Crystal	Case	Theory	Remark	Relative energy ΔE referenced to AbbA BaC stacking [meV per unit cell]	d<sub>int</sub> (distance between the layers' facing atomic planes) [angstrom]	Electrostatic potential of the top vacuum region relative to the bottom one [mV]
bilayer of SnSSe (Se-Sn-S from the bottom) on GaSe with its upper layer shifted 5/6 of the cell's long diagonal from AbbA AcB stacking	sites lettered from the bottom, anions in capitals, strained to a common lattice, AbbA BaC is at 1/3	r2SCAN+rVV10	not checked against measurements	44.02	3.629	-336.6